Computed values

HSE06 predicts that a (010)-oriented surface of SrInSn4 intermetallic (Immm, No. 71) (thickness t = 10.5 Å) (remark: doubtful) has a density of states within about 0.2 eV of the Fermi level of 0.369 states/eV per atom.
vdW-DF2 predicts that a (0001)-oriented film of NbCo3 intermetallic (~14 Å thick, outermost Co replaced by Rh) has a density of states within about 0.2 eV of the Fermi level of 1.165 states/eV per atom.
r²SCAN+SOC predicts that a (11-20)-oriented surface of La3P2S (P-3m1, No. 164) (thickness t = 8.4 Å) has a density of states within about 0.2 eV of the Fermi level of 0.438 states/eV per atom.
r²SCAN+D3(BJ) gives an ultrathin sheet of TaHfSe2Te2 (P2/m, No. 10) (thickness 1 layer) a density of states within about 0.2 eV of the Fermi level of 0.446 states/eV per atom.
r2SCAN gives Rh5Pt intermetallic (P4/mmm, No. 123) a density of states within about 0.2 eV of the Fermi level of 1.357 states/eV per atom.
SOGGA gives a (001)-oriented surface of gold indium antimonide Au3InSb2 (I4/mmm, No. 139) (thickness t = 8.6 Å) a density of states within about 0.2 eV of the Fermi level of 0.390 states/eV per atom.
r2SCAN gives a (10-10)-oriented surface of LuPdAl intermetallic (P-62m, No. 189) (thickness t = 6.2 Å) (remark: doubtful) a density of states within about 0.2 eV of the Fermi level of 0.893 states/eV per atom.
HSE06 predicts that a (001)-oriented surface of Hf2Au8Zn intermetallic (Immm, No. 71) (thickness t = 19.0 Å) has a density of states within about 0.2 eV of the Fermi level of 0.309 states/eV per atom.
PBEsol gives the (10-11) surface of Ni3Sn2 (R-3m) (8.8 Å film) a density of states within about 0.2 eV of the Fermi level of 0.741 states/eV per atom.
r²SCAN+rVV10+SOC gives a (10-10)-oriented surface of Zr3RuRh2 intermetallic (P-3m1, No. 164) (thickness t = 11.9 Å) a density of states within about 0.2 eV of the Fermi level of 0.745 states/eV per atom.
HSE06 predicts that the scandium zinc aluminum silicide Sc3ZnAl3Si2 (P-62m, No. 189) has a density of states within about 0.2 eV of the Fermi level of 0.364 states/eV per atom.
HSE06 gives a (110)-oriented surface of ZrW4Mo5 intermetallic (P4/mmm, No. 123) (thickness t = 8.9 Å) a density of states within about 0.2 eV of the Fermi level of 0.612 states/eV per atom.
r2SCAN predicts that a (10-10)-oriented film of titanium bismuth phosphide Ti6Bi2P (slab thickness of about 12 Å, surface indexed in the ordered cell) (remark: doubtful: the average over energy may be far from the value at the Fermi level itself, and can even change the other way) has a density of states within about 0.2 eV of the Fermi level of 0.758 states/eV per atom.
HSE06 predicts that the (101) surface of IrPt4Ni5 (P4/mmm) (10.6 Å film) has a density of states within about 0.2 eV of the Fermi level of 0.363 states/eV per atom, a spin polarisation near the Fermi level of -12.00 % and a largest spin moment on one atom of 1.436 μB.
PBEsol predicts that a (10-10)-oriented surface of lanthanum copper phosphide La2Cu6P3 (P-62m, No. 189) (thickness t = 18.5 Å) has a density of states within about 0.2 eV of the Fermi level of 0.389 states/eV per atom.
HSE06 gives a (100)-oriented surface of strontium ruthenium silicide SrRuSi2 (P21/m, No. 11) (thickness t = 9.0 Å) a density of states within about 0.2 eV of the Fermi level of 0.264 states/eV per atom.
r²SCAN+rVV10 gives the (10-10) surface of Hf2Ni4ZnGa (P-3m1) (10.5 Å film) a density of states within about 0.2 eV of the Fermi level of 0.549 states/eV per atom.
r²SCAN+rVV10 predicts that a (101)-oriented surface of Nb2Co intermetallic (I4/mcm, No. 140) (thickness t = 7.7 Å) has a density of states within about 0.2 eV of the Fermi level of 1.125 states/eV per atom.
r²SCAN+SOC predicts that a (100)-oriented surface of Nb4Ta2CN5 (C2/m, No. 12) (thickness t = 11.3 Å) has a density of states within about 0.2 eV of the Fermi level of 0.289 states/eV per atom.
HSE06 predicts that a (001)-oriented surface of SrCuSn2 intermetallic (Cmcm, No. 63) (thickness t = 4.5 Å) has a density of states within about 0.2 eV of the Fermi level of 0.625 states/eV per atom.
HISS predicts that Ti2Hf2C3N (R-3m, No. 166) has a density of states within about 0.2 eV of the Fermi level of 0.157 states/eV per atom.
HSE06 gives a (11-20) film of Zr3C (about 8 Å thick, with Ta for the outermost Zr) a density of states within about 0.2 eV of the Fermi level of 0.801 states/eV per atom.
LDA predicts that Ba2Rh (P-3m1) has a density of states within about 0.2 eV of the Fermi level of 0.595 states/eV per atom and a mean Fermi velocity of 5.079 10⁵ m/s.
r2SCAN gives a (10-11)-oriented surface of palladium sulfide Pd3S2 (R32, No. 155) (thickness t = 8.7 Å) a density of states within about 0.2 eV of the Fermi level of 0.445 states/eV per atom.
PBEsol gives a (001)-oriented film of rhodium antimonide RhSb (~10 Å thick, outermost Sb replaced by As) (remark: doubtful) a density of states within about 0.2 eV of the Fermi level of 0.511 states/eV per atom.
HISS gives a (100)-oriented surface of Ti5In2Sn intermetallic (I4/mmm, No. 139) (thickness t = 10.3 Å) a density of states within about 0.2 eV of the Fermi level of 0.642 states/eV per atom.
r2SCAN predicts that the (11-20) surface of TiNbMo4Ru2 (R-3m) (8.8 Å film) has a density of states within about 0.2 eV of the Fermi level of 0.892 states/eV per atom.
vdW-DF gives a (110)-oriented surface of L10 NiFe (thickness t = 10.5 Å) a density of states within about 0.2 eV of the Fermi level of 0.885 states/eV per atom and a largest spin moment on one atom of 2.917 μB.
HISS+SOC predicts that a (110)-oriented surface of TaRh2Ga intermetallic (P4/mmm, No. 123) (thickness t = 8.1 Å) has a density of states within about 0.2 eV of the Fermi level of 0.520 states/eV per atom.
r²SCAN+SOC gives a (11-20)-oriented surface of NbAu2 intermetallic (P6/mmm, No. 191) (thickness t = 11.6 Å) a density of states within about 0.2 eV of the Fermi level of 0.837 states/eV per atom.
MGGAC gives a (100)-oriented surface of TiNi martensite (thickness t = 11.3 Å) a density of states within about 0.2 eV of the Fermi level of 0.729 states/eV per atom.
BEEF-vdW gives a (100)-oriented surface of Pt3Au2Cu4 intermetallic (C2/m, No. 12) (thickness t = 16.0 Å) a density of states within about 0.2 eV of the Fermi level of 0.470 states/eV per atom.